First-principles data

* amorphous In-Ga oxide (In:Ga = 1:2), O atom (bonded to 2 Ga; 2.85 Å from the defect) at interstitial H (charge -1; as H on metal; nearest metals Ga at 1.5 Å, In at 2.7 Å, Ga at 2.8 Å, Ga at 3.5 Å and Ga at 3.6 Å): LAK on r²SCAN geometries (remark: such values missed their lab check; a learned potential made the glass; usually not the lowest form at this charge; includes a lasting rearrangement of the glass; the sign means little, as η is near 1) ¹⁷O quadrupolar coupling constant C_Q 4.61 MHz
* Ir_Al in IrAl(110) (Al/Ir termination, site depth 4.4 Å): r²SCAN+rVV10 on rescaled rev-vdW-DF2 geometries (remark: the same calculation in rev-vdW-DF2 missed its lab check on pure metals) formation energy of substitutional Ir on the Al site (referenced to the elemental solids) 4.41 eV
* Al/Cl co-doped o-Hf0.5Zr0.5O2 (nonpolar Pbcn, Al on 6.25% of cation sites, Cl on 3.12% of anion sites), 0 GPa, Hf15Zr15Al2O62Cl2 quasirandom supercell, single configuration: HSE06 on r²SCAN+rVV10 geometries (remark: not checked against measurements) calculated band gap (counting any defect levels) 5.99 eV
* dmap adsorbed on Al-terminated Ni2Al3(10-11), dmap: 1-dimethylamino-2-propoxide: r²SCAN+rVV10//rev-vdW-DF2 (remark: the same calculation in rev-vdW-DF2 missed its lab check) formation energy (gas-phase reference states: CH4, H2O, NH3, H2) 2.32 eV
* wurtzite GaN [P63mc], complex of a Ge substitutional on Ga and a Mn substitutional on Ga (Ge_Ga–Mn_Ga), charge +1, spin 2, about C1 symmetry, nucleus: Ge with 4 N at 1.85 to 1.89 Å, part of the defect, 3.24 Å from the atom with the most spin: HSE CQ(⁷³Ge) 9.89 MHz, asymmetry parameter of the electric-field-gradient (EFG) tensor 0.71, N↑ − N↓ in the atom's Voronoi cell 0.009 electrons, local s-channel spin population (PAW-sphere projection) 0.002 electrons, integrated p spin density inside the atomic PAW sphere 0.003 electrons, d-orbital spin population in the atom's PAW sphere 0.002 electrons
* diamond (C), substitutional Be dopant (Be_C), charge +1, spin 3/2, about Td symmetry, nucleus: C with 4 C at 1.54 Å, 4.36 Å from the atom with the most spin, mean of 12 alike: HSE isotropic ¹³C hyperfine coupling constant -1.22 MHz, dipolar ¹³C hyperfine coupling constant T (A∥ = a_iso + 2T) 0.23 MHz, N↑ − N↓ in the atom's Voronoi cell 0.001 electrons, integrated p spin density inside the atomic PAW sphere 0.001 electrons
* lateral In diffusion within the coincidence-lattice interface of Rh(111) on Ti-terminated TiN(111), domain-matched at 16:13 surface unit cells, 13.9° twist, TiN carrying strains of -0.4% and -0.4%: RPBE (remark: the same calculation in r2SCAN missed its lab check; an idealized interface; metastable, as the host can rebuild around the defect) migration energy of the In–vacancy pair on Rh sites along [-101] 1.77 eV, migration energy of the In–vacancy pair on Rh sites along [1-21] 1.77 eV
* single Rh dopant replacing a host atom 1.8 Å under the Cu(100) surface: BEEF-vdW on rescaled rev-vdW-DF2 geometries (remark: the same calculation in rev-vdW-DF2 missed its lab check on pure metals) formation energy of substitutional Rh on the Cu site (referenced to the elemental solids) -0.02 eV, solute segregation energy (zero at the corresponding site 5.4 Å deep, negative where this site is more stable) 0.07 eV